With DFT-PBE, we obtain for MgCo2Ga5 in Pnnm a ρ_calc of 6.32 g/cm^3, an E_hull (compound itself excluded from the hull) of -11 meV/atom, a cohesive energy of 3.36 eV per atom and an electronic DOS g(EF) of 0.45 per eV per atom.

Calculations on Co6IrPd in Fm-3m with DFT-r2SCAN yield a magnetic moment per atom of 1.6 μ_B/atom.